When interstitial O atom in the vicinity of the a-Al2O3/a-InGaZnO4 interface (inside the amorphous Al2O3 film, 5.0 Å off interface 2, 0 state bonded to 2 aluminum and 1 oxygen, -2 state bonded to 3 aluminum) is calculated with HSE06 (remark: one site in one model; a metastable level; not converged with the cell's size; this method missed its lab check), the vertical defect level above the valence band edge of amorphous InGaZnO4, charge state -1 to -2 is 3.38 eV, the E_rel (q: -1 → -2, after the vertical transition) is 1.52 eV, the vertical defect level above the valence band edge of amorphous InGaZnO4, charge state -2 to -1 is 0.47 eV, the E_rel (q: -2 → -1, after the vertical transition) is 1.38 eV and the mass-weighted structural difference between the equilibrium geometries in charge states -1 and -2 is 3.0 amu^½ Å.